According to r2SCAN+rVV10, against HSE06's band edges, Li on Mg's site in Mg4CrN4Se (space group I-4) has an acceptor ionisation energy (EA − EV) of 0.67 eV, a depth of the defect's deepest level from the nearer band edge of 0.67 eV and a classical capture barrier of 1.62 eV.